{"compound": "NiPt₃Mo₂", "space_group": "P-6m2", "method": "r2SCAN meta-GGA", "volume [Å³ per atom]": 14.6}